{"formula": "Co2PtGe4As2", "sg": "P21/c, monoclinic", "case": "(010) face", "xc": "r²SCAN", "work function [eV]": 4.57}
{"formula": "TmAlO3", "sg": "Pnma, orthorhombic", "case": "(121) face", "xc": "r²SCAN", "surface energy [J/m²]": 1.77}
{"formula": "K6HgPt(HSO3)2(SO3)2Cl4", "sg": "P1, triclinic", "xc": "r²SCAN", "volume [Å³ per atom]": 19.1}
{"formula": "Sr2Mg2CuAs3", "sg": "P63/mmc, hexagonal", "case": "(0001) face", "xc": "r²SCAN+rVV10", "ionization energy [eV]": 3.06}